Crystal, Symmetry, System, Method, Density of electronic states g(E) within roughly 0.4 eV on either side of the Fermi level [states/eV per atom]
tetragonal TiV, P4/nmm, "Hf_{Ti}, substituted fraction x = 1/16", rev-vdW-DF2, 1.558